Computed values

Q: What does hybrid DFT (HSE06) give for CdSn2Te3 in I4/mmm?
A: The N(E) within ~0.2 eV of E_F is 0.142 states/eV per atom.

Q: What does DFT (PBEsol) give for Pd6NiBi in P4/mmm (-1% uniaxial strain along [001])?
A: The N(E) within ~0.2 eV of E_F is 1.422 states/eV per atom, the spin polarization near E_F is -40.99 %, the maximum site-projected spin moment is 0.676 μB, the MCA energy (positive for easy-axis anisotropy) is -0.069 meV atom⁻¹, the magnetocrystalline anisotropy energy per unit volume (positive values favor an easy axis) is -0.729 MJ/m³ and the orbital magnetic moment μ_L of the most magnetic species is 0.090 μB.

Q: What does DFT (PBEsol) give for CoPt2Zn in P4mm (constrained to the CoNi2Zn lattice)?
A: The N(E) within ~0.2 eV of E_F is 0.725 states/eV per atom, the mean Fermi speed is 4.219 10⁵ m/s, the spin polarization near E_F is -42.79 % and the maximum site-projected spin moment is 1.192 μB.

Q: What does HSE12s give for AgCuPbY in F-43m?
A: The N(E) within ~0.2 eV of E_F is 0.268 states/eV per atom and the mean Fermi speed is 9.912 10⁵ m/s.

Q: What does MGGAC give for Ga5IrNb in P4/mmm (under 10 GPa)?
A: The N(E) within ~0.2 eV of E_F is 0.422 states/eV per atom.

Q: What does DFT (r2SCAN) give for Al4AuNiSr2 in Amm2 ((001) in-plane biaxial strain of -1%)?
A: The N(E) within ~0.2 eV of E_F is 0.438 states/eV per atom and the mean biaxial stress (tension positive) is -1.533 GPa.

Q: What does DFT (r2SCAN) give for inverse Heusler CoFe2Si?
A: The N(E) within ~0.2 eV of E_F is 0.519 states/eV per atom, the mean Fermi speed is 3.848 10⁵ m/s, the spin polarization near E_F is -7.36 %, the shear modulus (VRH average) is 111.9 GPa, the Young's modulus (Voigt–Reuss–Hill average) is 286.4 GPa and the C11 is 301.1 GPa.

Task: estimate the DFT (r2SCAN) result for Au4W in I4/m.
Answer: N(E) within ~0.2 eV of E_F 0.905 states/eV per atom

Task: estimate the DFT (r2SCAN) result for CGe3Si2 in P3m1 (shear strain of +1.5% between the [11-20] and [0001] directions).
Answer: N(E) within ~0.2 eV of E_F 0.090 states/eV per atom, strain energy E_s 0.779 meV atom⁻¹ and shear stress τ 0.925 GPa

Q: What does DFT (PBEsol) give for WAlS4 in Cmmm?
A: The N(E) within ~0.2 eV of E_F is 0.596 states/eV per atom.

Task: estimate the DFT (r2SCAN) result for Ti5C4O in R-3m.
Answer: N(E) within ~0.2 eV of E_F 0.397 states/eV per atom, shear modulus (VRH average) 172.8 GPa, Young's modulus (Voigt–Reuss–Hill average) 420.6 GPa, C11 499.6 GPa, C12 119.8 GPa and C13 131.8 GPa

Q: What does AM05 give for Mo2S3 in P21/m (+0.75% biaxial strain in the (001) plane) (remark: doubtful: the average over energy may be far from the value at the Fermi level itself, and can even change the other way)?
A: The N(E) within ~0.2 eV of E_F is 0.446 states/eV per atom.

Task: estimate the MS-PBEl result for AsC2Hf4S in P-6m2.
Answer: N(E) within ~0.2 eV of E_F 0.314 states/eV per atom

Q: What does r2SCAN+SOC give for Al4Ba2Ga3Ge in P-4m2 ((001) in-plane biaxial strain of +4.5%)?
A: The N(E) within ~0.2 eV of E_F is 0.295 states/eV per atom and the mean biaxial stress (tension positive) is 4.005 GPa.

Q: What does DFT (r2SCAN) give for L12 Fe3Pt in Pm-3m (+1% (111) biaxial strain, out-of-plane dimension fixed) (remark: doubtful: the average over energy may be far from the value at the Fermi level itself, and can even change the other way)?
A: The N(E) within ~0.2 eV of E_F is 0.926 states/eV per atom.

Q: What does DFT (r2SCAN) give for AgO2Sr in Cmmm?
A: The N(E) within ~0.2 eV of E_F is 0.181 states/eV per atom.

Task: estimate the DFT (PBEsol) result for Rh2Ag3 in R-3m (at 4 GPa).
Answer: N(E) within ~0.2 eV of E_F 0.888 states/eV per atom

Task: estimate the r2SCAN+D3(BJ)-ATM result for CuPd3Pt2 in P4/mmm (+1.6% uniaxial strain parallel to [100]).
Answer: N(E) within ~0.2 eV of E_F 1.399 states/eV per atom, strain energy E_s 1.752 meV atom⁻¹ and longitudinal stress in uniaxial tension (+) or compression (−) 2.409 GPa

Task: estimate the DFT (PBEsol) result for Ge2IrY in Cmcm (under 9 GPa).
Answer: N(E) within ~0.2 eV of E_F 0.389 states/eV per atom

Task: estimate the DFT (r2SCAN) result for Ge3Ni2PtSi3 in Amm2 (under 8 GPa) (remark: doubtful).
Answer: N(E) within ~0.2 eV of E_F 0.361 states/eV per atom

Task: estimate the WC result for FeNi2Ti in I4/mmm (constrained to the TiFePt2 lattice) (remark: doubtful).
Answer: N(E) within ~0.2 eV of E_F 0.904 states/eV per atom, mean Fermi speed 2.842 10⁵ m/s, spin polarization near E_F -53.04 % and maximum site-projected spin moment 2.661 μB

Q: What does DFT (PBEsol) give for MnSe8Ti in P422?
A: The N(E) within ~0.2 eV of E_F is 0.242 states/eV per atom.

Q: What does hybrid DFT (HSE06) give for Ti4O5 in I4/m?
A: The N(E) within ~0.2 eV of E_F is 0.278 states/eV per atom.

Q: What does WC give for LaO2 in I41/amd (remark: doubtful: a missing or small moment may come from starting with too little spin, or none)?
A: The N(E) within ~0.2 eV of E_F is 1.719 states/eV per atom and the ΔE (vs. C2/m phase) is 546.5 meV atom⁻¹.